DFT results

Formula; Space group; Case; Method; Remark; Substitution energy [eV]
tetragonal Al2CS; P-4m2; phosphorus incorporated on the carbon sublattice, 1 in 8; hybrid DFT (HSE06); doubtful: it includes the strain energy of another functional's geometry; -0.6
tetragonal V2Ir3Al; P4/mmm; cadmium incorporated on the aluminum sublattice, 1 in 4; hybrid DFT (HSE06); doubtful; 3.3
triclinic Hf2ZrTiSe8; P1; antimony incorporated on the selenium sublattice (site 4 of 8), 1 in 16; optPBE-vdW; -; 2.4
2H-tungsten ditelluride; -; nickel incorporated on the tungsten sublattice, 1 in 8; r2SCAN+rVV10; doubtful; 1.6
rhombohedral BaB2PbO6; R-3; phosphorus incorporated on the oxygen sublattice, 1 in 24; DFT-PBEsol; -; 5.3
rhombohedral SnSb2Te4; R-3m; gallium incorporated on the tin sublattice, 1 in 4; hybrid DFT (HSE06); doubtful: it includes the strain energy of another functional's geometry; 0.3
hexagonal hafnium nitride (HfN); P6_3/mmc; carbon incorporated on the nitrogen sublattice, 1 in 24; DFT (r2SCAN); doubtful; 1.7
cubic CrIr3; Pm-3m; silver incorporated on the chromium sublattice, 1 in 8; MACE-MPA-0 (machine-learned potential); -; 2.4
orthorhombic Ru3AuAl4; Pmmm; silicon incorporated on the aluminum sublattice (next to 6 Al and 8 Ru), 1 in 16; DFT (r2SCAN); -; 0.3
C15 ZrMo2; -; scandium incorporated on the zirconium sublattice, 1 in 8; DFT (r2SCAN); -; 0.4
Ba2As; Pnma; Sn substituting for As, 1 in 8; r2SCAN+SOC; doubtful: it includes the strain energy of another functional's geometry; 0.9
tetragonal LaCoBN; P4/nmm; carbon incorporated on the boron sublattice, 1 in 8; DFT (r2SCAN); -; 1.0
WVS4; P-3m1; Cr substituting for V, 1 in 6; PET-OMat-S (machine-learned potential); doubtful: it includes the strain energy of another functional's geometry; 0.6
orthorhombic molybdenum diphosphide (MoP2); Cmc2_1; selenium incorporated on the molybdenum sublattice, 1 in 12; DFT (r2SCAN); -; 4.7
trigonal FeAl6Ge2; P31m; lead incorporated on the germanium sublattice, 1 in 12; hybrid DFT (HSE06); -; 1.0
Ca4Bi2Sb; I-42d; Cd substituting for Bi, 1 in 8; DFT (r2SCAN); -; 0.6